DFT results

| Crystal | System | Functional | Remark | Result |
|---|---|---|---|---|
| (2×1)-O/W(110) with 1/2 ML of O at 3-fold sites | H2 adsorbed, 1.13 nm² periodic slab model | transition-state theory on r2SCAN+rVV10 | not checked against measurements | log10 of the prefactor of molecular desorption in s⁻¹ (250 °C) 11.5; log10 of the rate constant of molecular desorption in s⁻¹ (150 °C) 11.8; log10 of the rate constant of molecular desorption in s⁻¹ (250 °C) 11.7; log10 of the rate constant of molecular desorption in s⁻¹ (350 °C) 11.7; log10 of the rate constant of molecular desorption in s⁻¹ (450 °C) 11.6 |
| methylated amorphous SiO2 (a model of SiOCH), with 2.8 Si-CH3 and 1.4 OH per nm², carrying the product of Ru(chd)(CO)3 → Ru(chd)(CO)2* + CO | H2 adsorbed, 1.45 nm² cell | transition-state theory on r2SCAN+rVV10 | not checked against measurements; one patch of a glass that a learned potential made; the slab may have a lower form | log10 of the prefactor of molecular desorption in s⁻¹ (250 °C) 12.2; log10 of the rate constant of molecular desorption in s⁻¹ (150 °C) 12.3; log10 of the rate constant of molecular desorption in s⁻¹ (250 °C) 12.3; log10 of the rate constant of molecular desorption in s⁻¹ (350 °C) 12.3; log10 of the rate constant of molecular desorption in s⁻¹ (450 °C) 12.2 |
| AlN(0001), with NH2 on three in four of the top Al atoms and NH3 on the rest, carrying the product of N-H* + Ru(EtCp)2 → N-Ru(EtCp)* + EtCpH | H2 adsorbed, 1.00 nm² periodic slab model | transition-state theory on r2SCAN+rVV10 | not checked against measurements; the polar slab has an unscreened field; the precursor's own reaction is doubtful; the reference surface relaxed to a lower form | log10 of the prefactor of molecular desorption in s⁻¹ (250 °C) 12.4; log10 of the rate constant of molecular desorption in s⁻¹ (150 °C) 12.6; log10 of the rate constant of molecular desorption in s⁻¹ (250 °C) 12.6; log10 of the rate constant of molecular desorption in s⁻¹ (350 °C) 12.5; log10 of the rate constant of molecular desorption in s⁻¹ (450 °C) 12.5 |
| a-TiO2 slab with 4.1 surface OH per nm² | bis(ethylcyclopentadienyl)ruthenium adsorbed on a full inhibitor layer of trimethoxy(propyl)silane (bound by Si(nPr)(OMe)3 + H* → SiC5H13O2* + CH4O; 2.0 per nm²), 1.46 nm² periodic slab model | transition-state theory on r2SCAN+rVV10 | not checked against measurements; one patch of a glass that a learned potential made; with estimated vibrations | log10 of the prefactor of molecular desorption in s⁻¹ (250 °C) 18.2 |